Simulation summary

- Ru: DFT-PBE electronic density of states near the Fermi level (within about 0.2 eV) 0.814 states/eV per atom, average Fermi velocity 6.686 10⁵ m/s
- AuAg2CuIn (space group R3m), at 6 GPa: DFT-r2SCAN (remark: doubtful) electronic density of states near the Fermi level (within about 0.2 eV) 0.246 states/eV per atom
- 1T-TiTe2 (space group P-3m1), +3% biaxial strain in the (0001) plane, other dimensions held: DFT (LDA) electronic density of states near the Fermi level (within about 0.2 eV) 0.495 states/eV per atom, average Fermi velocity 3.927 10⁵ m/s, E_strain 17.48 meV/atom, mean in-plane stress (negative in compression) 3.505 GPa
- Zr2CN (space group P4/mmm), on the lattice of Ti2CN: DFT-r2SCAN electronic density of states near the Fermi level (within about 0.2 eV) 0.202 states/eV per atom, average Fermi velocity 9.209 10⁵ m/s
- NbMoRuCo (space group Pmmm): DFT-PBE electronic density of states near the Fermi level (within about 0.2 eV) 1.110 states/eV per atom, average Fermi velocity 4.344 10⁵ m/s
- hcp Ag (space group P6_3/mmc), biaxially strained by -3% in the (0001) plane: SCC-DFTB (tight binding) electronic density of states near the Fermi level (within about 0.2 eV) 0.335 states/eV per atom, average Fermi velocity 11.84 10⁵ m/s, E_strain 13.30 meV/atom, mean in-plane stress (negative in compression) -3.945 GPa
- V2CGe (space group P6_3/mmc), at the lattice parameters of Cr2CGe: rVV10 electronic density of states near the Fermi level (within about 0.2 eV) 0.618 states/eV per atom
- C15 TaCo2 (space group Fd-3m), ε_[001] = +1.2%, uniaxial: DFT-PBE electronic density of states near the Fermi level (within about 0.2 eV) 1.422 states/eV per atom, electron spin polarization in an energy window around EF -24.66 %, largest atomic spin magnetic moment 0.381 μB, E_strain 1.525 meV/atom, axial stress under uniaxial loading (tensile positive) 3.256 GPa
- Mo (space group Im-3m), at 3 GPa: DFT-r2SCAN electronic density of states near the Fermi level (within about 0.2 eV) 0.573 states/eV per atom, average Fermi velocity 8.329 10⁵ m/s
- B20 MnSi (space group P2_13), biaxially strained by -1% in the (001) plane: DFT-PBE electronic density of states near the Fermi level (within about 0.2 eV) 0.614 states/eV per atom, electron spin polarization in an energy window around EF -50.90 %, largest atomic spin magnetic moment 1.004 μB, E_strain 3.524 meV/atom, mean in-plane stress (negative in compression) -4.579 GPa [experiment: unstrained MnSi (B20, P213): ordered moment = 0.4 μB (for Mn, approximate, helical ordered state)]
- WCoAl (space group P3_112): DFT-PBE electronic density of states near the Fermi level (within about 0.2 eV) 0.696 states/eV per atom
- PtCu (space group P3m1), +2.25% biaxial strain in the (0001) plane: DFT-r2SCAN electronic density of states near the Fermi level (within about 0.2 eV) 0.566 states/eV per atom, E_strain 15.41 meV/atom, mean in-plane stress (negative in compression) 7.679 GPa
- W5Mo (space group Cmmm): DFT-PBEsol (remark: doubtful: the k-mesh, or the interpolation on it, may be too coarse) electronic density of states near the Fermi level (within about 0.2 eV) 0.500 states/eV per atom
- ZrAgZnC2 (space group I-4m2), biaxially strained by -1.6% in the (001) plane: DFT-PBEsol electronic density of states near the Fermi level (within about 0.2 eV) 0.419 states/eV per atom, E_strain 6.179 meV/atom, mean in-plane stress (negative in compression) -3.393 GPa
- MoCSi (space group I4mm), +3% biaxial strain in the (001) plane: rSCAN electronic density of states near the Fermi level (within about 0.2 eV) 0.676 states/eV per atom, average Fermi velocity 4.185 10⁵ m/s
- Hf3Zr3C4 (space group P3m1): r2SCAN+rVV10 electronic density of states near the Fermi level (within about 0.2 eV) 0.215 states/eV per atom
- LiMg2Pt (space group Fm-3m), biaxially strained by -0.5% in the (001) plane: DFT-PBEsol electronic density of states near the Fermi level (within about 0.2 eV) 0.364 states/eV per atom, average Fermi velocity 8.141 10⁵ m/s, E_strain 0.191 meV/atom, mean in-plane stress (negative in compression) -0.356 GPa
- Ni2SSe (space group P3m1): DFT-PBEsol electronic density of states near the Fermi level (within about 0.2 eV) 0.835 states/eV per atom, average Fermi velocity 4.044 10⁵ m/s, elastic stiffness coefficient c11 141.4 GPa, elastic stiffness coefficient c12 119.9 GPa, elastic stiffness coefficient c13 80.02 GPa, elastic stiffness coefficient c33 151.7 GPa
- Pt3TeSSe4 (space group Cm): DFT-PBEsol electronic density of states near the Fermi level (within about 0.2 eV) 0.276 states/eV per atom
- HfVS4, 2D slab, uniaxial strain of +1.6% in the sheet plane, transverse to the shortest primitive vector, no Poisson relaxation: DFT-PBE electronic density of states near the Fermi level (within about 0.2 eV) 0.491 states/eV per atom, electron spin polarization in an energy window around EF 96.53 %, largest atomic spin magnetic moment 1.045 μB, E_strain 1.867 meV/atom, σ2D (uniaxial, tensile positive) 1.130 N/m
- cubic perovskite SrNbO3 (space group Pm-3m), +0.8% uniaxial strain along [111]: DFT-PBEsol (remark: doubtful) electronic density of states near the Fermi level (within about 0.2 eV) 0.237 states/eV per atom
- hexagonal VSi2: PW91 electronic density of states near the Fermi level (within about 0.2 eV) 0.575 states/eV per atom
- Pb2CGe (space group R3m), at the lattice parameters of Sn2CGe: DFT-r2SCAN electronic density of states near the Fermi level (within about 0.2 eV) 0.187 states/eV per atom, average Fermi velocity 5.511 10⁵ m/s
- HfZrC2 (space group R-3m), -2% biaxial strain in the (0001) plane: DFT-PBE electronic density of states near the Fermi level (within about 0.2 eV) 0.145 states/eV per atom, E_strain 17.32 meV/atom, mean in-plane stress (negative in compression) -11.26 GPa